DFT results

orthorhombic NaBeTaO$_{4}$ in Pnma was studied in DFT (PBEsol), where its high-frequency relative permittivity equals 3.69, its minimum optical phonon frequency at q = 0 equals -39 cm-1 and its highest optical phonon frequency for q → 0 including the nonanalytic term equals 1017 cm-1.

Within DFT (r2SCAN), tetragonal CuAlSi$_{2}$As$_{4}$ in I$\bar{4}$ (temperature: 300, carriers: holes, doping: 18) is found to have a fraction of hole scattering due to polar phonons in the pure crystal at 300 K of 71 %, a Fröhlich scattering rate for holes in the pristine material at 300 K of 5.7 per ps, a deformation potential constant for holes of 1.9 eV, an electronic dielectric constant supplied to AMSET of 12.0, an ε$_{s}$ (AMSET input) of 13.3 and an effective polar optical phonon energy ħω_po of 41 meV.

trigonal Cd$_{3}$PCl$_{3}$ in P$\bar{3}$m1 was studied in r2SCAN+rVV10, where its vertical energy spacing from the valence band edge to the next band below equals 0.22 eV, its smallest splitting between the lowest and next conduction bands near the conduction band minimum equals 1.34 eV, its minimum VB1–VB2 splitting over states near the VBM equals 0.00 eV and its limited conduction-band density-of-states mass equals 0.28 m_e.

cubic B$_{3}$AsSe$_{3}$S$_{3}$ in Pa$\bar{3}$ was studied in DFT (r2SCAN), where its V/N equals 27.4 Å³ per atom.